Computed values

* gaseous LaMeCl2⁻, doublet, anion of: dichloro(methyl)lanthanum: ωB97X-D3(BJ) E_ZPE 0.929 eV, harmonic frequency of the softest vibrational mode 40 cm-1, highest vibrational frequency in the harmonic approximation 3075 cm-1
* nitrogen-on-oxygen substitutional defect in InGaZnO4 (amorphous, 270 K/ps cooling), EF = E_CBM, chemical potentials from ½N2 and ½O2, O site with bonds of 1.90 Å to Ga, 1.98 and 2.05 Å to Zn and 2.19 Å to In before substitution: HISS (remark: a learned potential made the glass; not checked against measurements, and a related check on crystals missed; one site in one model) charged-state formation energy (q = +1) 6.12 eV, charged-state formation energy (q = -1) 3.75 eV
* CoSi2 (cobalt disilicide), close-packed A-step edge (square microfacet) on the (111) face, cubic fluorite, unreconstructed, terrace termination: full Si-Co-Si layer, step height: one layer, vicinal plane: (112), terrace width: 8.7 Å, edge: lowest in PBEsol energy at midpoint μ, least coordinated edge atom: Si (CN 5), Si excess over bulk and terraces: 1 per period: RPBE on rescaled PBEsol geometries (remark: such dipoles came out smaller than the few measured ones) step dipole moment per repeat unit (positive when it reduces the work function) 0.252 D
* ZrO2:Lu,Ta (6.25 and 6.25 cat%, respectively) in the monoclinic P21/c phase, relaxed lattice parameters and positions (zero stress), one Zr28Lu2Ta2O64 SQS, no configurational averaging: HSE06 on r²SCAN+rVV10 geometries (remark: not checked against measurements) energy relative to the polar orthorhombic Pca2_1 phase -58.1 meV per formula unit